DFT results

- Ga$_7$P$_6$As (space group Imm2), -1% axial strain in the [100] direction: MACE-MPA-0 (machine-learned potential) volume 21.1 A^3/atom
- HfWCSi (space group R3m): MACE-MPA-0 (machine-learned potential) volume 14.0 A^3/atom
- ordered In$_{0.2}$Ga$_{0.8}$As (space group I-4): MACE-MPA-0 (machine-learned potential) volume 24.9 A^3/atom
- Ga3ScAl2N6 (space group P31m), +0.5% biaxial strain in the (0001) plane: GGA-PBEsol volume 11.6 A^3/atom